First-principles data

Calculations on ErSc2In3Se6 [C2/m] with r2SCAN+rVV10 shifted to the HSE06 gap yield a long-wavelength refractive index of 3.12, an electronic contribution to the dielectric constant of 9.72, a real part of the complex refractive index at 589 nm of 3.80, a long-wavelength refractive-index anisotropy of 0.262, a birefringence value (Δn) at λ = 589 nm of 0.575 and a lowest photon energy with direct absorption coefficient α_dir ≥ 1 μm⁻¹ of 1.75 eV.
With r2SCAN shifted to the HSE06 gap, we obtain for Sm(SeO3)Cl [Pnma] a long-wavelength refractive index of 1.78, an electronic contribution to the dielectric constant of 3.17, a real part of the complex refractive index at 589 nm of 1.81, a long-wavelength refractive-index anisotropy of 0.096, a birefringence value (Δn) at λ = 589 nm of 0.104 and an Abbe number (ν_d) of 40.
Calculations on MnMoN2 [P6_3/mmc] with r2SCAN shifted to the HSE06 gap yield a long-wavelength refractive index of 3.85, an electronic contribution to the dielectric constant of 14.8, a real part of the complex refractive index at 589 nm of 4.74, a long-wavelength refractive-index anisotropy of 0.612, a birefringence value (Δn) at λ = 589 nm of 0.991 and a lowest photon energy with direct absorption coefficient α_dir ≥ 1 μm⁻¹ of 1.75 eV.
With r2SCAN+rVV10 shifted to the HSE06 gap, we obtain for diantimony triselenide [P2_1/m] a long-wavelength refractive index of 4.35, an electronic contribution to the dielectric constant of 19.0, a real part of the complex refractive index at 589 nm of 4.61, a long-wavelength refractive-index anisotropy of 1.451, a birefringence value (Δn) at λ = 589 nm of 1.414 and a lowest photon energy with direct absorption coefficient α_dir ≥ 1 μm⁻¹ of 0.85 eV. In the lab, Sb2Se3 (Sb2S3 type, Pnma) shows an electronic permittivity of 15.1 (single crystal, along c, 90 K, infrared reflectivity). In the lab, Sb2Se3 (amorphous) shows a refractive index of 3.285 (at 1550 nm, ellipsometry).
Calculations on Tl2Ag2ZrS4 [C2/m] with r2SCAN shifted to the HSE06 gap yield a long-wavelength refractive index of 2.98, an electronic contribution to the dielectric constant of 8.87, a real part of the complex refractive index at 589 nm of 3.47, a long-wavelength refractive-index anisotropy of 0.187, a birefringence value (Δn) at λ = 589 nm of 0.452 and a lowest photon energy with direct absorption coefficient α_dir ≥ 1 μm⁻¹ of 1.60 eV.
With r2SCAN+rVV10 shifted to the HSE06 gap, we obtain for Cs3TlW2S8 [P-3m1] a long-wavelength refractive index of 2.31, an electronic contribution to the dielectric constant of 5.33, a real part of the complex refractive index at 589 nm of 2.58, a long-wavelength refractive-index anisotropy of 0.006, a birefringence value (Δn) at λ = 589 nm of 0.058 and a lowest photon energy with direct absorption coefficient α_dir ≥ 1 μm⁻¹ of 2.73 eV.
With r2SCAN+rVV10 shifted to the HSE06 gap, we obtain for C14H14ClNO2S [P-1] a long-wavelength refractive index of 1.79, an electronic contribution to the dielectric constant of 3.19, a real part of the complex refractive index at 589 nm of 1.83, a long-wavelength refractive-index anisotropy of 0.289, a birefringence value (Δn) at λ = 589 nm of 0.325 and an Abbe number (ν_d) of 23.
Calculations on Ruddlesden–Popper SrDy2Al2O7 with r2SCAN shifted to the HSE06 gap yield a long-wavelength refractive index of 1.90, an electronic contribution to the dielectric constant of 3.63, a real part of the complex refractive index at 589 nm of 1.93, a long-wavelength refractive-index anisotropy of 0.026, a birefringence value (Δn) at λ = 589 nm of 0.025 and an Abbe number (ν_d) of 56.
With r2SCAN+rVV10 shifted to the HSE06 gap, we obtain for TlIrH2Cl8 [P-1] a long-wavelength refractive index of 2.09, an electronic contribution to the dielectric constant of 4.37, a real part of the complex refractive index at 589 nm of 2.33, a long-wavelength refractive-index anisotropy of 0.461, a birefringence value (Δn) at λ = 589 nm of 0.784 and a lowest photon energy with direct absorption coefficient α_dir ≥ 1 μm⁻¹ of 2.23 eV.
With r2SCAN+rVV10 shifted to the HSE06 gap, we obtain for LaAgSnTe3 [Cmcm] a long-wavelength refractive index of 3.60, an electronic contribution to the dielectric constant of 12.9, a real part of the complex refractive index at 589 nm of 4.93, a long-wavelength refractive-index anisotropy of 0.434, a birefringence value (Δn) at λ = 589 nm of 1.175 and a lowest photon energy with direct absorption coefficient α_dir ≥ 1 μm⁻¹ of 1.73 eV.
With r2SCAN+rVV10 shifted to the HSE06 gap, we obtain for Ba2LaInSe5 [Cmc2_1] a long-wavelength refractive index of 2.48, an electronic contribution to the dielectric constant of 6.15, a real part of the complex refractive index at 589 nm of 2.76, a long-wavelength refractive-index anisotropy of 0.073, a birefringence value (Δn) at λ = 589 nm of 0.159 and a lowest photon energy with direct absorption coefficient α_dir ≥ 1 μm⁻¹ of 2.06 eV.
With r2SCAN+U+rVV10 shifted to the HSE06 gap, we obtain for MnAl2I2Br6 [C2/m] a long-wavelength refractive index of 1.87, an electronic contribution to the dielectric constant of 3.48, a real part of the complex refractive index at 589 nm of 1.91, a long-wavelength refractive-index anisotropy of 0.094, a birefringence value (Δn) at λ = 589 nm of 0.108 and an Abbe number (ν_d) of 28.